compound  space group  case  theory  azimuthally averaged tensile surface stress [N/m]
CaAu4Si2(010) surface  No. 65  outermost layer 2 Au, subsurface Si  r²SCAN  -1.8
Co5Ni4  I4/mmm  (100) surface, ending in half a plane of CoNi2 over Co2Ni  r²SCAN  2.1
Sr2As(110) surface  No. 139  outermost layer half a layer of Sr, subsurface SrAs  r2SCAN+rVV10  0.7
Fe5CoGe6  P2/m  (100) surface, ending in 0.5 Ge (out of FeGe3) over half a plane of FeCo, FeGe2.5 (out of FeGe3) and 2 Fe  r²SCAN  0.3